DFT results

Q: What does HSE06 give for a Sb-for-Zr substitution in glassy Zr$_{33.33}$O$_{66.67}$ (at.%) (remark: this method failed its lab check; a learned potential made the glass)?
A: The σ[ε(+1/0)] over sites, level referenced to the VBM is 0.21 eV, the σ[ε(0/-1)] over sites, level referenced to the VBM is 0.35 eV and the σ[ε(+1/-1)] over sites, level referenced to the VBM is 0.26 eV.

Task: estimate the HSE06 result for Fe on In's site in amorphous In2O3 (remark: this method failed its lab check; a learned potential made the glass).
Answer: σ[ε(+1/0)] over sites, level referenced to the VBM 0.23 eV